At the hybrid DFT (HSE06) level, rhombohedral In2PAs [R3m] shows a calculated smallest valence-to-conduction band gap at the same k-point of 0.576 eV. According to r2SCAN+D3(BJ), CaCdSn4Cu2O8 [I4mm] (remark: doubtful) has an average DOS within approximately ±0.4 eV of the Fermi level of 0.220 states/eV per atom. According to DFT-PBE, a neutral Si vacancy defect (site 1 of 2) in orthorhombic GeSi3O8 [Cmmm] (24-atom supercell) has a mean outward displacement of first-shell atoms from the defect site of 0.124 Å and a maximum host-atom displacement of 0.172 Å. According to PET-OMat-S+D3(BJ) (machine-learned potential), a nanosheet of rhombohedral InGaSSe [R3m] (N = 2 layers) has a cleavage energy Ecl of 0.30 J/m². According to DFT-PBEsol, the (010) surface of MoPt2-type VPt2 (thickness t = 3.8 Å) has a specific surface energy of 2.95 J/m². At the DFT-PBEsol level, the (11-20) surface of HfZrCN [R3m] (9.8 Å film) shows a work function φ of 2.88 eV. At the rev-vdW-DF2 level, monoclinic cadmium manganese chloride CdMnCl4 [P2/m] shows a mean interlayer d-spacing of 5.810 Å. According to DFT-PBEsol, TaNbTe8 [P422] has a V/N of 28.4 Å3/atom. At the DFT-PBE level, monoclinic H2YGaO4 [Pm] shows a GH of 41.08 GPa, an E_VRH of 110.2 GPa, a maximum phonon frequency at Γ (simulation cell) of 2923 cm^-1, a ΔE_mix vs. Pmn21 HYO2 and Pmn21 HGaO2 of 64.48 meV per atom, a Poisson's ratio (Hill) of 0.341 and a polycrystalline longitudinal sound velocity of 6.031 km s⁻¹. According to DFT (LDA), Cd substituting for Ga in cubic Ga4Sb3P [P-43m] (on 1 of 16 sublattice sites) (remark: doubtful: it includes the strain energy of another functional's geometry) has a ΔE_sub of 0.72 eV. At the DFT-PBE level, triclinic La2B4O8BrCl [P1] (remark: doubtful) shows a harmonic mean of the directional hole effective masses of 2.157 m_0. According to DFT (r2SCAN), the (101) surface of tetragonal TlInSe2 (thickness t = 10.4 Å) (remark: doubtful: it includes the strain energy of another functional's geometry) has a specific surface energy of 0.47 J/m². According to MACE-MPA-0 (machine-learned potential), rhombohedral indium scandium gallium oxide In2ScGaO6 [R3] has a K0 of 164 GPa. At the AM05 level, cubic indium gallium nitride In3GaN4 [P-43m] shows a calculated E_gap (HOMO-LUMO) of 0.047 eV. At the DFT-PBE level, L10 NiFe shows an E_f of -0.06 eV atom⁻¹. According to DFT-PBEsol, zinc-blende SnGe has an average DOS within approximately ±0.4 eV of the Fermi level of 0.062 states/eV per atom.